Compound	Symmetry	Case	Functional	Surface energy per unit area [J/m²]
NaLiSrSiO4	I-4	(101) surface	r2SCAN	0.95